Simulation summary

## tetragonal Ta₃Mo [I4/mmm], neutral antisite tantalum on the molybdenum sublattice, 32-atom supercell, Mo-rich conditions
r2SCAN results
formation energy: 0.4 eV

## Cs2LiPO4 [Cmc21], neutral H interstitial, 32-atom cell, from the pure elements
SevenNet-l3i5+D3(BJ) (machine-learned potential) results
remark: doubtful: the cell's symmetry or starting geometry may have kept it from a lower structure
formation energy: 1.0 eV

## Zr2Nb5C3 [R-3m], neutral Zr vacancy, 40-atom cell, from the pure elements
r²SCAN+D3(BJ)-ATM results
formation energy: 2.8 eV

## trigonal Sn₆GeSi₅ [P3m1], neutral tin vacancy defect (site 5 of 6), 36-atom host supercell, chemical potentials taken from the elemental phases
r2SCAN results
formation energy: 3.6 eV